DFT results

PBE run on scandium aluminate in R32, phosphorus on the oxygen site (next to 2 Al and 2 Sc), 1 out of 24 finished: total magnetic moment per cell = 1 μ_B, maximum spin magnetic moment on a single atom = 0.312 μ_B
PBEsol run on Mg2SnSiN4 in I-4, In substituting for Si, 1 in 4 finished: total magnetic moment per cell = 1 μ_B, maximum spin magnetic moment on a single atom = 0.117 μ_B
PBEsol run on Mg₂CdZnS₂O₂ in Pm, nitrogen on the oxygen site (next to 2 Mg), x_N = 12.5% finished: total magnetic moment per cell = 0.999 μ_B, maximum spin magnetic moment on a single atom = 0.438 μ_B
r2SCAN+D3(BJ) run on Zn₃In₂S₆ in P3m1, neutral zinc vacancy defect (site 3 of 3), simulation box of 33 atoms (remark: doubtful: the moment doesn't fit the electron count, so bands are partly filled on this k-mesh) finished: total magnetic moment per cell = 0.843 μ_B, maximum spin magnetic moment on a single atom = 0.071 μ_B